## Zr3AsTe3 (space group P63/m)
r²SCAN+rVV10 results
enthalpy of formation: -1.14 eV/atom

## ScInTe3 (space group Cmc21)
vdW-DF-cx results
theoretical density: 5.64 g cm⁻³
energy above the lowest-energy combination of other phases: 28 meV per atom

## Ti6Ni16Ge7 (space group Fm-3m)
DFT-r2SCAN results
majority-minus-minority spin polarisation of the current: 0.00 %
ωp,min over all directions: 1.99 eV
ωp (maximum over directions): 1.99 eV
ρλ figure of merit: 24.5 10⁻¹⁶ Ω m²
resistivity × electron MFP, best axis: 24.5 10⁻¹⁶ Ω m²
resistivity × electron MFP, worst axis: 24.5 10⁻¹⁶ Ω m²

## RhGaGe (space group P21/m)
DFT-r2SCAN results
cell volume per atom: 16.8 Å^3/atom